Computed values

pair of bare Ru(0001) and, as its reference, amorphous Ta2O5 with 4.7 OH/nm², initial uptake of tris(acetylacetonato)ruthenium with no inhibitor, precursor supplied at 10 Pa
functional: transition-state theory on optB88-vdW//r²SCAN+rVV10 (no better than guessing on published processes)
remark: r2SCAN+rVV10 missed its lab check on sticking probabilities; first steps on ideal surfaces, not a film's selectivity; one patch of a glass that a learned potential made; the slab has a lower form; this approach missed its lab check on selectivity; uptake on Ru(0001) may be too high
log10 of the ratio of the uptake rate on Ru(0001) to that on Ta2O5 at 150 °C: 0.0
log10 of the ratio of the uptake rate on Ru(0001) to that on Ta2O5 at 350 °C: 5.4